DFT-r2SCAN predicts that Mg<sub>4</sub>Rh<sub>2</sub>PtAu(10-10) in R-3m, No. 166 (5.1 Å film) has a DOS near E<sub>F</sub> (about ±0.2 eV) of 0.496 states/eV per atom. DFT-r2SCAN predicts that MgRuIrSn in F-43m, No. 216 has a DOS near E<sub>F</sub> (about ±0.2 eV) of 0.307 states/eV per atom and an average electron speed at the Fermi level of 8.084 10⁵ m/s. DFT-PBEsol predicts that AuSnSb<sub>2</sub> in Cmmm, No. 65 has a DOS near E<sub>F</sub> (about ±0.2 eV) of 0.459 states/eV per atom and an average electron speed at the Fermi level of 9.384 10⁵ m/s. DFT-PBEsol gives a (001)-oriented film of CdSn<sub>4</sub>Se<sub>5</sub> (about 15 Å thick ({100} on the underlying cubic axes), with S for the outermost Se) a DOS near E<sub>F</sub> (about ±0.2 eV) of 0.150 states/eV per atom.